Simulation summary

Compound & Symmetry & Case & Method & Remark & Result \\
\hline
zinc-blende GaP & F-43m & Fe on Ga's site & r²SCAN & - & no. of unpaired e⁻ (charge 0) 5; no. of unpaired e⁻ (charge -1) 4; no. of unpaired e⁻ (charge -2) 3; Fe site-projected magnetic moment inside the PAW augmentation sphere, defect charge 0 3.57 μB; Fe site-projected magnetic moment inside the PAW augmentation sphere, defect charge -1 3.19 μB; Fe site-projected magnetic moment inside the PAW augmentation sphere, defect charge -2 2.52 μB \\
a-InGaZnO4 obtained at a quenching rate of 270 K ps⁻¹ & - & Zn atom (bonded to 4 O; 2.45 Å from the defect) at an O vacancy holding one H (charge +1; as H on metal; the missing O was bonded to 1 In, 1 Ga and 2 Zn; nearest metals Ga at 1.9 Å, In at 2.2 Å, Zn at 2.3 Å, Zn at 2.5 Å and Zn at 3.6 Å) & r²SCAN & not checked against measurements; a learned potential made the glass; includes a lasting rearrangement of the glass; without the cell's charged background, about 0.2 eV higher per unit of positive charge; with the core hole its sign may differ & initial-state chemical shift of the Zn 1s binding energy from its mean in the defect-free film -0.27 eV; Zn 1s binding energy shift without final-state effects, relative to the same atom in the absence of the defect -0.21 eV \\